Simulation summary

According to rev-vdW-DF2, Ru(tmm) adsorbed on Al-terminated RuAl(100) (tmm: trimethylenemethane) has a minimum adsorbate–surface Ru–Al distance of 2.41 angstrom, a shortest bond from adsorbate Ru to surface Ru of 2.78 angstrom, a maximum Ru-C bond length within the adsorbate of 2.24 angstrom and a r(C–C) within the adsorbate of 1.44 angstrom.
At the LDA level, perovskite SrHfO3 with 1 Sc for Hf and 1 F for O in 8 formula units (lowest arrangement found, stress-free, space group P1, pseudocubic axes a ≤ b ≤ c, single domain at 0 K and fixed strain) (remark: the same calculation in r2SCAN+rVV10 missed its lab check) shows a smallest eigenvalue of the static dielectric tensor of 23.5, a middle eigenvalue of the static dielectric tensor of 26.1 and a largest eigenvalue of the static dielectric tensor of 27.5.
According to r²SCAN on HSE06 geometries, the boron-boron pair (B(Si)–B(Si)) in beta-Si3N4 in P63/m, no. 176 (charge -1, spin 1/2, about Cs symmetry, nucleus: B with 4 N at 1.56 to 1.73 Å, part of the defect, 1.73 Å from the atom with the most spin) has an e²qQ/h for ¹¹B of 0.78 MHz and a net unpaired spin inside the atomic Voronoi polyhedron of -0.014 electrons.
According to optB88-vdW//rev-vdW-DF2, NH overlayer on Ru(10-15) (slab area 1.35 × 10⁻¹⁴ cm² per cell) (remark: at best metastable in rev-vdW-DF2) has an E_form per adsorbate (mean, 15.5 nm⁻², reference states NH3(g), H2(g)) of 0.18 eV.
According to r²SCAN+rVV10, a T-phase (P42/nmc) ZrO2 (112) film with 8 layers of metal ions and vacuum on both sides (indices referred to a 3.6 × 3.6 × 5.2 Å cell, in-plane lattice parameters optimized, as-cut areas used, clean surfaces) (remark: not checked against measurements; the film left that phase as it relaxed, and what it became depends on the search) has a lower principal in-plane strain from the bulk's lattice (positive if tensile) of -7.40 %, a higher principal in-plane strain from the bulk's lattice (positive if tensile) of 2.60 % and an energy gained by relaxing the in-plane lattice of 118.6 meV per cation.
At the r²SCAN ΔSCF on r²SCAN+rVV10 geometries level, a C atom (bonded to 2 H and 2 C; one of 2 alike) of intact adsorbed 3-hexyne on bare W(110) (coverage 0.88 per nm²) (remark: not checked against measurements) shows a core-level C 1s binding-energy shift (relative to C bonded to 2 H and 2 C in gaseous hexyne, after adding the adsorbate-free surface's work function) of -1.50 eV, an initial-state part of the C 1s shift (relative to C bonded to 2 H and 2 C in gaseous hexyne, after adding the adsorbate-free surface's work function) of 1.26 eV and a final-state (screening) part of the C 1s shift (relative to C bonded to 2 H and 2 C in gaseous hexyne, after adding the adsorbate-free surface's work function) of -2.76 eV.
According to r²SCAN ΔSCF, an added O atom (bonded to 4 Ta at 2.02 to 2.05 Å; 3.3 Å into the electrode from the electrode's outer plane) at interstitial O (3.3 Å into the electrode from the electrode's outer plane) in a stack of amorphous Al2O3 capacitor with TaN(001) electrodes and 4.8 excess O atoms per nm² (remark: atoms' shifts narrowly missed their lab check; one small model of the interface; the stack has a lower, rebuilt form; includes a wider rearrangement of the stack; the shift's zero is unsure by a few tenths of an eV; includes this model's interface dipole) has an O 1s XPS peak shift toward higher binding energy relative to the mean line of defect-free a-Al2O3 at 3–5.5 Å from the metal of -0.79 eV.
According to r²SCAN with HSE06 band edges, substitutional silicon on the oxygen site (Si(O)) in ferroelectric orthorhombic HfO2 (4a site, nearest neighbours 3 Hf + 1 O, d_avg = 2.21 Å) (remark: such peaks were too low in GaN) has a luminescence band maximum for radiative capture of a hole by the defect with charge +2 of 2.06 eV.